{"compound": "PbSnO2", "system": "2D form, +1% uniaxial strain in its plane, at right angles to a shortest lattice vector", "method": "HSE06", "electron affinity [eV]": 1.91}
{"compound": "MoO3", "system": "2D form", "method": "PBE", "electron affinity [eV]": 6.62}
{"compound": "SnSe", "system": "2D form", "method": "PBE", "electron affinity [eV]": 3.40}
{"compound": "GeBi2SeTe3", "system": "2D form", "method": "LDA", "remark": "doubtful", "electron affinity [eV]": 5.20}
{"compound": "BiGe2SbS5", "system": "sheet", "method": "PBE", "remark": "doubtful", "electron affinity [eV]": 4.99}
{"compound": "InS", "system": "sheet, on the lattice of InSe", "method": "WC", "electron affinity [eV]": 4.84}
{"compound": "Sb4S3SeTe2", "system": "2D form", "method": "PBE+D3(BJ)", "remark": "doubtful", "electron affinity [eV]": 4.43}
{"compound": "AlBP2", "system": "2D form", "method": "HSE06@PBE", "electron affinity [eV]": 3.29}
{"compound": "SbAsN2", "system": "sheet, +1.5% biaxial strain in its plane", "method": "PBE", "electron affinity [eV]": 3.08}
{"compound": "PtSSe", "system": "2D form", "method": "r²SCAN", "electron affinity [eV]": 4.47}
{"compound": "BiSbS3", "system": "sheet", "method": "PBE0@PBE", "electron affinity [eV]": 4.55}
{"compound": "BiSbCl6", "system": "2D form", "method": "PBEsol", "electron affinity [eV]": 4.33}